Mo5Si3 [C2/c], Zr substituting for Mo (6-fold site), 1 in 20 by r2SCAN meta-GGA -> density of states within about 0.4 eV of the Fermi energy 0.596 states/eV per atom
PtPd3Te8 [P-3m1], S substituting for Te (site 4 of 4), 4.17% S by v2-sregTM -> density of states within about 0.4 eV of the Fermi energy 0.445 states/eV per atom
La3HfSb5 [P63/mcm], Zr_La, 1/12 substitution by r2SCAN meta-GGA (remark: doubtful: the average over energy may be far from the value at the Fermi level itself, and can even change the other way) -> density of states within about 0.4 eV of the Fermi energy 0.286 states/eV per atom
Ir2Cu3Al5 [C2/m], V_Al^{0} (next to 5 Al, 4 Cu and 2 Ir), periodic cell with 30 atoms by HISS -> density of states within about 0.4 eV of the Fermi energy 0.265 states/eV per atom